Computed values

Q: What does HSE06 on r2SCAN geometries give for an O atom (bonded to 3 Ga at 1.86 to 1.91 Å) in amorphous In-Ga-O with In:Ga = 1:5 (undefected host, quenched structure no. 3) (remark: such values missed their lab check; a learned potential made the glass)?
A: The oxygen-17 quadrupolar coupling C_Q is 6.96 MHz.

Task: estimate the LAK on r2SCAN geometries result for an O atom (bonded to 2 In and 2 Ga; 3.71 Å from the defect) at interstitial H (charge -1; as H on metal; nearest metals In at 1.8 Å, In at 3.0 Å, Ga at 3.1 Å, Ga at 3.2 Å and Ga at 3.2 Å) in non-crystalline In–Ga–Zn oxide with [In]:[Ga]:[Zn] = 1:4:1 (remark: such values missed their lab check; a learned potential made the glass; usually not the lowest form at this charge; includes a lasting rearrangement of the glass).
Answer: oxygen-17 quadrupolar coupling C_Q 3.00 MHz

Task: estimate the HSE06 on r2SCAN geometries result for an O atom (bonded to 2 In and 1 Ga; 2.71 Å from the defect) at an O vacancy with one H 2.5 Å away (charge -1; as H on metal; the missing O was bonded to 3 In and 1 Ga; the metals nearest to the vacant site are Ga at 1.6 Å, In at 2.1 Å, In at 2.2 Å, In at 2.4 Å and In at 3.6 Å) in non-crystalline In–Ga–Zn oxide with [In]:[Ga]:[Zn] = 10:1:1 (remark: such values missed their lab check; a learned potential made the glass; the structure isn't a minimum in HSE06; metals trap two of the electrons, and in HSE06 such forms are almost never as stable as charge +1).
Answer: oxygen-17 quadrupolar coupling C_Q 3.84 MHz

Q: What does HSE06 on r2SCAN geometries give for an O atom (bonded to 3 Ga at 1.83 to 1.93 Å) in amorphous In-Ga-O with In:Ga = 1:2 (undefected host, quenched structure no. 3) (remark: such values missed their lab check; a learned potential made the glass)?
A: The oxygen-17 quadrupolar coupling C_Q is 6.61 MHz.

Q: What does r²SCAN give for an O atom (bonded to 3 In; 2.65 Å from the defect) at an O vacancy with one H 2.5 Å away (charge -1; as H on metal; the missing O was bonded to 3 In; the metals nearest to the vacant site are In at 1.7 Å, In at 2.0 Å, In at 2.5 Å, In at 3.3 Å and In at 4.0 Å) in amorphous In2O3 (remark: such values missed their lab check; a learned potential made the glass; it may ionize in a larger cell; metals trap two of the electrons, and in HSE06 such forms are almost never as stable as charge +1)?
A: The oxygen-17 quadrupolar coupling C_Q is 5.28 MHz and the EFG tensor asymmetry is 0.84.

Task: estimate the LAK on r2SCAN geometries result for an O atom (bonded to 3 In and 1 Ga; 3.97 Å from the defect) at interstitial H (charge +1; as a hydroxyl; nearest metals Ga at 2.5 Å, In at 2.5 Å, In at 2.6 Å, In at 2.6 Å and In at 3.1 Å) in amorphous In-Ga-O with In:Ga = 3:1 (remark: such values missed their lab check; a learned potential made the glass).
Answer: oxygen-17 quadrupolar coupling C_Q 1.85 MHz

Task: estimate the HSE06 on r2SCAN geometries result for an O atom (bonded to 2 In and 2 Zn; 2.54 Å from the defect) at an O vacancy (charge 0; the missing O was bonded to 2 In and 2 Zn; nearest metals Zn at 2.1 Å, Zn at 2.2 Å, In at 2.3 Å, In at 2.6 Å and Zn at 3.3 Å) in amorphous In-Zn-O with In:Zn = 1:2 (remark: such values missed their lab check; a learned potential made the glass; the sign means little, as η is near 1).
Answer: oxygen-17 quadrupolar coupling C_Q -3.00 MHz

Q: What does LAK on r2SCAN geometries give for an O atom (bonded to 2 Ga; to 3 Ga without the defect; 2.95 Å from the defect) at an O vacancy holding two H (charge +2; as one H on metal and a hydroxyl; the missing O was bonded to 3 Ga; nearest metals Ga at 1.7 Å, Ga at 2.1 Å, Ga at 2.9 Å, Ga at 3.3 Å and Ga at 3.4 Å) in am-Ga₂O₃ (remark: such values missed their lab check; a learned potential made the glass)?
A: The oxygen-17 quadrupolar coupling C_Q is 5.21 MHz.

Q: What does r²SCAN give for an O atom (bonded to 2 Ga and 1 Zn at 1.84 to 1.94 Å) in amorphous Ga-Zn-O with Ga:Zn = 5:1 (undefected host, quenched structure no. 5) (remark: such values missed their lab check; a learned potential made the glass)?
A: The oxygen-17 quadrupolar coupling C_Q is 5.63 MHz and the EFG tensor asymmetry is 0.20.

Q: What does HSE06 on r2SCAN geometries give for an O atom (bonded to 2 In and 2 Ga; 3.45 Å from the defect) at interstitial H (charge -1; as H on metal; nearest metals In at 1.8 Å, Ga at 2.9 Å, Ga at 3.0 Å, Ga at 3.2 Å and Ga at 3.3 Å) in amorphous In-Ga-O with In:Ga = 1:1 (remark: such values missed their lab check; a learned potential made the glass; usually not the lowest form at this charge)?
A: The oxygen-17 quadrupolar coupling C_Q is -3.70 MHz.

Q: What does LAK on r2SCAN geometries give for an O atom (bonded to 1 In and 2 Zn; 2.02 Å from the defect) at interstitial H (charge -1; as a hydroxyl; nearest metals Zn at 2.4 Å, Zn at 2.5 Å, Zn at 2.6 Å, Zn at 2.8 Å and In at 3.3 Å) in amorphous In-Zn-O with In:Zn = 1:1 (remark: such values missed their lab check; a learned potential made the glass; it may ionize in a larger cell; metals trap two of the electrons, and in HSE06 such forms are almost never as stable as charge +1)?
A: The oxygen-17 quadrupolar coupling C_Q is 3.84 MHz.

Q: What does LAK on r2SCAN geometries give for an O atom (bonded to 1 In and 3 Zn; 3.15 Å from the defect) at interstitial H (charge +1; as a hydroxyl; nearest metals Zn at 2.3 Å, Zn at 2.4 Å, In at 2.7 Å, Zn at 2.9 Å and Zn at 3.2 Å) in amorphous In-Zn-O with In:Zn = 1:3 (remark: such values missed their lab check; a learned potential made the glass; includes a lasting rearrangement of the glass)?
A: The oxygen-17 quadrupolar coupling C_Q is 1.98 MHz.

Task: estimate the HSE06 on r2SCAN geometries result for an O atom (bonded to 3 In and 2 Zn; 2.32 Å from the defect) at an O vacancy (charge 0; the missing O was bonded to 2 In, 1 Ga and 1 Zn; nearest metals In at 1.7 Å, Ga at 1.8 Å, Zn at 2.2 Å, In at 2.4 Å and In at 3.4 Å) in non-crystalline In–Ga–Zn oxide with [In]:[Ga]:[Zn] = 3:2:1 (remark: such values missed their lab check; a learned potential made the glass; the sign means little, as η is near 1).
Answer: oxygen-17 quadrupolar coupling C_Q -1.82 MHz

Q: What does r²SCAN give for an O atom (bonded to 2 In and 2 Ga; 3.34 Å from the defect) at an O vacancy (charge 0; the missing O was bonded to 1 In and 2 Ga; nearest metals In at 1.8 Å, Ga at 1.8 Å, Ga at 2.7 Å, Ga at 3.0 Å and In at 3.6 Å) in amorphous In-Ga oxide (In:Ga = 2:1) (remark: such values missed their lab check; a learned potential made the glass; the structure isn't a minimum in HSE06; it may ionize in a larger cell)?
A: The oxygen-17 quadrupolar coupling C_Q is -1.16 MHz and the EFG tensor asymmetry is 0.69.

Q: What does HSE06 on r2SCAN geometries give for an O atom (bonded to 1 In and 1 Ga at 1.81 to 2.08 Å) in non-crystalline In–Ga–Zn oxide with [In]:[Ga]:[Zn] = 2:1:1 (undefected host, quenched structure no. 8) (remark: such values missed their lab check; a learned potential made the glass; the sign means little, as η is near 1)?
A: The oxygen-17 quadrupolar coupling C_Q is -4.35 MHz.

Q: What does HSE06 on r2SCAN geometries give for an O atom (bonded to 4 In; 2.90 Å from the defect) at interstitial H (charge +1; as a hydroxyl; nearest metals Zn at 2.3 Å, In at 2.4 Å, In at 2.4 Å, In at 2.6 Å and In at 3.7 Å) in amorphous In-Zn-O with In:Zn = 5:1 (remark: such values missed their lab check; a learned potential made the glass)?
A: The oxygen-17 quadrupolar coupling C_Q is -1.45 MHz.

Q: What does r²SCAN give for an O atom (bonded to 1 Ga and 3 Zn; to 1 Ga and 2 Zn without the defect; 3.43 Å from the defect) at an O vacancy (charge 0; the missing O was bonded to 4 Zn; nearest metals Zn at 1.7 Å, Zn at 1.8 Å, Zn at 2.0 Å, Zn at 3.1 Å and Zn at 3.3 Å) in amorphous Ga-Zn-O with Ga:Zn = 1:2 (remark: such values missed their lab check; a learned potential made the glass; the sign means little, as η is near 1)?
A: The oxygen-17 quadrupolar coupling C_Q is -4.32 MHz and the EFG tensor asymmetry is 0.90.

Task: estimate the HSE06 on r2SCAN geometries result for an O atom (bonded to 2 In, 1 Ga and 1 Zn; 2.40 Å from the defect) at interstitial H (charge +1; as a hydroxyl; nearest metals In at 2.7 Å, Zn at 2.7 Å, Zn at 2.8 Å, In at 2.8 Å and In at 2.9 Å) in non-crystalline In–Ga–Zn oxide with [In]:[Ga]:[Zn] = 4:1:1 (remark: such values missed their lab check; a learned potential made the glass).
Answer: oxygen-17 quadrupolar coupling C_Q -2.00 MHz

Task: estimate the HSE06 on r2SCAN geometries result for an O atom (neighbours Ga at 1.94 Å (which has 4 O), Zn at 2.00 Å (5 O), Zn at 2.03 Å (4 O), In at 2.17 Å (5 O); 2.52 Å from the defect) at an O vacancy (charge +2; the missing O was bonded to 1 In, 1 Ga and 2 Zn; nearest metals Ga at 2.2 Å, Zn at 2.2 Å, Zn at 2.3 Å, In at 2.5 Å and Zn at 2.9 Å) in non-crystalline In–Ga–Zn oxide with [In]:[Ga]:[Zn] = 1:3:6 (remark: such values missed their lab check; a learned potential made the glass).
Answer: oxygen-17 quadrupolar coupling C_Q 3.47 MHz and EFG tensor asymmetry 0.43

Task: estimate the HSE06 on r2SCAN geometries result for an O atom (bonded to 2 In and 1 Zn at 1.90 to 2.17 Å) in non-crystalline In–Ga–Zn oxide with [In]:[Ga]:[Zn] = 5:1:6 (undefected host, quenched structure no. 5) (remark: such values missed their lab check; a learned potential made the glass).
Answer: oxygen-17 quadrupolar coupling C_Q 6.07 MHz

Task: estimate the LAK on r2SCAN geometries result for an O atom (bonded to 1 In, 1 Ga and 2 Zn; 3.04 Å from the defect) at an O vacancy (charge 0; the missing O was bonded to 3 In; nearest metals In at 1.8 Å, In at 2.0 Å, In at 2.5 Å, Zn at 3.4 Å and Ga at 3.5 Å) in non-crystalline In–Ga–Zn oxide with [In]:[Ga]:[Zn] = 2:3:1 (remark: such values missed their lab check; a learned potential made the glass; the sign means little, as η is near 1).
Answer: oxygen-17 quadrupolar coupling C_Q -1.87 MHz

Q: What does r²SCAN give for an O atom (bonded to 1 In, 1 Ga and 1 Zn at 1.83 to 2.10 Å) in non-crystalline In–Ga–Zn oxide with [In]:[Ga]:[Zn] = 2:1:2 (undefected host, quenched structure no. 7) (remark: such values missed their lab check; a learned potential made the glass)?
A: The oxygen-17 quadrupolar coupling C_Q is 5.44 MHz and the EFG tensor asymmetry is 0.53.

Q: What does LAK on r2SCAN geometries give for an O atom (bonded to 3 In and 1 Ga; 3.30 Å from the defect) at an O vacancy holding one H (charge +1; as H on metal; the missing O was bonded to 1 In, 1 Ga and 1 Zn; nearest metals Zn at 1.8 Å, In at 2.0 Å, Ga at 2.5 Å, Ga at 3.3 Å and In at 3.7 Å) in amorphous InGaZnO₄ generated with a cooling rate of 3 K/ps (remark: such values missed their lab check; a learned potential made the glass)?
A: The oxygen-17 quadrupolar coupling C_Q is 3.24 MHz.

Q: What does r²SCAN give for an O atom (bonded to 3 Ga; 3.30 Å from the defect) at an O vacancy holding one H (charge -1; as H on metal; the missing O was bonded to 1 In and 2 Zn; nearest metals Zn at 1.7 Å, Zn at 1.9 Å, In at 2.3 Å, Ga at 3.3 Å and Ga at 3.7 Å) in non-crystalline In–Ga–Zn oxide with [In]:[Ga]:[Zn] = 1:2:1 (remark: such values missed their lab check; a learned potential made the glass; metals trap two of the electrons, and in HSE06 such forms are almost never as stable as charge +1)?
A: The oxygen-17 quadrupolar coupling C_Q is 4.50 MHz and the EFG tensor asymmetry is 0.12.

Task: estimate the HSE06 on r2SCAN geometries result for an O atom (bonded to 1 Ga and 3 Zn; 2.89 Å from the defect) at interstitial H (charge -1; as H on metal; nearest metals Zn at 1.6 Å, Zn at 1.6 Å, Zn at 2.8 Å, Zn at 2.9 Å and Zn at 3.2 Å) in amorphous Ga-Zn-O with Ga:Zn = 1:5 (remark: such values missed their lab check; a learned potential made the glass; usually not the lowest form at this charge; includes a lasting rearrangement of the glass).
Answer: oxygen-17 quadrupolar coupling C_Q -2.72 MHz

Task: estimate the r²SCAN result for an O atom (neighbours Ga at 1.87 Å (which has 4 O), Ga at 1.94 Å (4 O), Zn at 2.06 Å (3 O), Zn at 2.07 Å (5 O); 3.0 Å from the defect) at an O vacancy (charge 0; the missing O was bonded to 2 Ga and 1 Zn; nearest metals Zn at 1.3 Å, Ga at 1.6 Å, Ga at 2.8 Å, Ga at 3.2 Å and Ga at 3.5 Å) in amorphous Ga-Zn oxide (Ga:Zn = 2:1) (remark: such values missed their lab check; a learned potential made the glass; includes a lasting rearrangement of the glass).
Answer: oxygen-17 quadrupolar coupling C_Q -2.98 MHz and EFG tensor asymmetry 0.36

Q: What does LAK on r2SCAN geometries give for an O atom (bonded to 3 In and 1 Ga; 4.00 Å from the defect) at interstitial H (charge -1; as a hydroxyl; nearest metals Ga at 2.5 Å, In at 2.6 Å, In at 2.7 Å, Zn at 2.8 Å and In at 2.8 Å) in non-crystalline In–Ga–Zn oxide with [In]:[Ga]:[Zn] = 3:1:1 (remark: such values missed their lab check; a learned potential made the glass; it may ionize in a larger cell; metals trap two of the electrons, and in HSE06 such forms are almost never as stable as charge +1)?
A: The oxygen-17 quadrupolar coupling C_Q is 2.39 MHz.

Task: estimate the LAK on r2SCAN geometries result for an O atom (bonded to 2 In and 2 Zn; 3.14 Å from the defect) at an O vacancy with one H 3.3 Å away (charge -1; as H on metal; the missing O was bonded to 3 In and 1 Zn; the metals nearest to the vacant site are In at 1.8 Å, In at 1.9 Å, In at 2.0 Å, In at 3.4 Å and In at 3.5 Å) in amorphous In-Zn-O with In:Zn = 2:1 (remark: such values missed their lab check; a learned potential made the glass; metals trap two of the electrons, and in HSE06 such forms are almost never as stable as charge +1; the sign means little, as η is near 1).
Answer: oxygen-17 quadrupolar coupling C_Q 2.11 MHz

Task: estimate the r²SCAN result for an O atom (bonded to 2 In and 2 Zn at 2.04 to 2.16 Å) in non-crystalline In–Ga–Zn oxide with [In]:[Ga]:[Zn] = 2:1:3 (undefected host, quenched structure no. 5) (remark: such values missed their lab check; a learned potential made the glass).
Answer: oxygen-17 quadrupolar coupling C_Q 3.43 MHz and EFG tensor asymmetry 0.66

Q: What does r²SCAN give for an O atom (bonded to 1 Ga and 2 Zn; 2.54 Å from the defect) at interstitial H (charge -1; as H on metal; nearest metals Zn at 1.7 Å, Zn at 1.8 Å, Zn at 2.3 Å, Zn at 2.4 Å and Zn at 2.7 Å) in amorphous Ga-Zn-O with Ga:Zn = 1:1 (remark: such values missed their lab check; a learned potential made the glass; usually not the lowest form at this charge; includes a lasting rearrangement of the glass)?
A: The oxygen-17 quadrupolar coupling C_Q is -4.56 MHz and the EFG tensor asymmetry is 0.86.